Computed values

(110)-oriented orthorhombic ordered InSe0.5S0.5 surface in Pmn21, 7.6 Å thick by PBEsol+D3(BJ) -> electron affinity χ 4.79 eV
rhombohedral LaYGeSe in R3m, antimony substituting for germanium (SbGe), 1 out of 7 by r2SCAN -> density of states N(E) averaged over approximately EF ± 0.4 eV 0.173 states/eV per atom
monoclinic ordered AlAs0.5Sb0.5 in Cm, bismuth substituting for antimony (BiSb) (site 1 of 3), 1 out of 8 by r2SCAN+D3(BJ) (remark: doubtful: it includes the strain energy of another functional's geometry) -> substitutional energy 0.58 eV
hexagonal CdTe, mercury substituting for cadmium (HgCd), 1 out of 18 by PBEsol -> substitutional energy 0.51 eV
WMo8Pt3 in P2/m, neutral Pt-on-Mo antisite (site 4 of 5), 24-atom cell by r2SCAN+SOC -> density of states N(E) averaged over approximately EF ± 0.4 eV 0.762 states/eV per atom
tetragonal Ba2Au3Ga4Ge in P-4m2 by vdW-DF-cx -> density of states N(E) averaged over approximately EF ± 0.4 eV 0.487 states/eV per atom
Ta2Cr2MoFe in C2/m by PBEsol -> calculated E_gap 0.00 eV
(100)-oriented tetragonal Ca4BiTe2I surface in I4/mmm, 6.3 Å thick by HSE06 -> avg. NN distance rNN 3.149 Å, z_max − z_min of the slab's atomic positions 3.961 Å, separation of the closest pair of atoms 3.109 Å
rock-salt ScSe in Fm-3m, Pt substituting for Sc, 1 in 16 by SOGGA11 -> density of states N(E) averaged over approximately EF ± 0.4 eV 0.585 states/eV per atom
Ti2Zr2MoC5 in R3m, neutral Zr-on-Ti antisite (site 2 of 2), 40-atom cell, from the pure elements by r2SCAN+D3(BJ) -> formation enthalpy 0.07 eV
monoclinic ordered Cd0.125Hg0.5Zn0.375Te in Cm, gallium substituting for mercury (GaHg) (site 1 of 4), 1 out of 12 by PBEsol (remark: doubtful) -> substitutional energy 0.13 eV
hexagonal V4Pd3 in P6/mmm by HISS+SOC -> density of states N(E) averaged over approximately EF ± 0.4 eV 0.612 states/eV per atom
hexagonal LaPt2Ag3 in P6/mmm, strontium substituting for lanthanum (SrLa), 1 out of 6 by MACE-MPA-0 (machine-learned potential) -> substitutional energy 0.74 eV
Ga2AlPAs2 in C2, Pb substituting for Ga (next to 3 As and 1 P), 1 in 12 by PET-OMat-S (machine-learned potential) -> substitutional energy 1.59 eV
(100)-oriented tetragonal NbAu4 surface in I4/m, 9.6 Å thick by r2SCAN -> vacuum work function 5.00 eV
GaAlBi2 in R3m by N12 -> density of states N(E) averaged over approximately EF ± 0.2 eV 0.058 states/eV per atom